a shorted capacitor of wurtzite AlN (0001) between N-ended WN(0001) electrodes, 8 cation planes thick, NiAs-type WN strained to fit the film, abrupt single-domain model, at the interface that the polarization points toward / r2SCAN+rVV10 (remark: not checked against measurements; an electrode reconstructed) / N_contacts/A for Al(film)–N(electrode): 12.0 per nm² / shortest contact distance between film Al and electrode N atoms: 1.92 Å / average Al–N contact length (Al in the film, N in the electrode): 2.01 Å / N_contacts/A for Al(film)–W(electrode): 10.3 per nm² / shortest contact distance between film Al and electrode W atoms: 3.13 Å / average Al–W contact length (Al in the film, W in the electrode): 3.24 Å
zero-bias junction of w-Al₀.₆₇Sc₀.₃₃N(0001) with N-terminated HfN(111) on both sides, 8-cation-layer film, minority cations ordered in zigzag chains, rocksalt HfN electrodes strained to the film lattice, monodomain with sharp interfaces, at the contact where P points toward the electrode / r2SCAN+rVV10 (remark: not checked against measurements; an electrode reconstructed) / N_contacts/A for Al(film)–N(electrode): 7.2 per nm² / shortest contact distance between film Al and electrode N atoms: 1.91 Å / average Al–N contact length (Al in the film, N in the electrode): 1.92 Å / N_contacts/A for Sc(film)–N(electrode): 3.6 per nm² / shortest contact distance between film Sc and electrode N atoms: 2.13 Å / average Sc–N contact length (Sc in the film, N in the electrode): 2.13 Å
zero-bias junction of w-Al₀.₆₇Sc₀.₃₃N(0001) with N-terminated TaN(111) on both sides, 8-cation-layer film, minority cations ordered in zigzag chains, rocksalt TaN electrodes strained to the film lattice, monodomain with sharp interfaces, at the contact where P points toward the electrode / r2SCAN+rVV10 (remark: not checked against measurements; the electrode is strained by up to 5.4%; an electrode reconstructed) / N_contacts/A for Al(film)–N(electrode): 7.2 per nm² / shortest contact distance between film Al and electrode N atoms: 1.92 Å / average Al–N contact length (Al in the film, N in the electrode): 1.92 Å / N_contacts/A for Sc(film)–N(electrode): 3.6 per nm² / shortest contact distance between film Sc and electrode N atoms: 2.12 Å / average Sc–N contact length (Sc in the film, N in the electrode): 2.12 Å
zero-bias junction of w-Al₀.₆₇Sc₀.₃₃N(0001) with N-terminated VN(111) on both sides, 8-cation-layer film, minority cations ordered in zigzag chains, rocksalt VN electrodes strained to the film lattice, monodomain with sharp interfaces, at the contact where P points toward the electrode / r2SCAN+rVV10 (remark: not checked against measurements; an electrode reconstructed) / N_contacts/A for Al(film)–N(electrode): 3.6 per nm² / shortest contact distance between film Al and electrode N atoms: 1.95 Å / average Al–N contact length (Al in the film, N in the electrode): 1.95 Å / N_contacts/A for Sc(film)–N(electrode): 10.9 per nm² / shortest contact distance between film Sc and electrode N atoms: 2.34 Å / average Sc–N contact length (Sc in the film, N in the electrode): 2.35 Å
shorted metal-insulator-metal capacitor with TiN(110) electrodes and a wurtzite AlN(0001) dielectric, 8 cation planes thick, rock-salt TiN strained to fit the film, abrupt single-domain model, at the interface that the polarization points toward / r2SCAN+rVV10 (remark: not checked against measurements; the electrode is strained by up to 6.0%) / N_contacts/A for Al(film)–N(electrode): 7.2 per nm² / shortest contact distance between film Al and electrode N atoms: 1.96 Å / average Al–N contact length (Al in the film, N in the electrode): 2.01 Å / N_contacts/A for Al(film)–Ti(electrode): 20.4 per nm² / shortest contact distance between film Al and electrode Ti atoms: 2.51 Å / average Al–Ti contact length (Al in the film, Ti in the electrode): 2.90 Å